Calculated properties

Compound & Symmetry & Case & Method & Result \\
\hline
orthorhombic Cs$_{2}$Pt$_{3}$S$_{4}$ & No. 69 & - & TM & ΔE$_{f}$ -0.78 eV/atom \\
Pb3Sn2Se2Te3 & R3m & (11-20) surface, 8.8 Å film & r2SCAN & surface energy σ 0.24 J/m^2 \\